WC run on B1 LaS (remark: without LO-TO splitting) finished: highest optical phonon frequency at Γ = 267 cm^-1
vdW-DF-cx run on LiNi2Si in P63/mmc (remark: doubtful) finished: average DOS within approximately ±0.2 eV of the Fermi level = 0.556 states/eV per atom
DFT-r2SCAN run on rhombohedral ordered Tl2CTe0.5Se0.25S0.25 in R3m, +2% biaxial strain in the (11-20) plane, other dimensions held finished: average in-plane normal stress (+ tensile, − compressive) = 1.756 GPa
r²SCAN+rVV10 run on MoReS3Se in P3m1 finished: average DOS within approximately ±0.4 eV of the Fermi level = 0.392 states/eV per atom, electron spin polarization in an energy window around EF = 31.52 %, largest atomic spin magnetic moment = 0.701 μ_B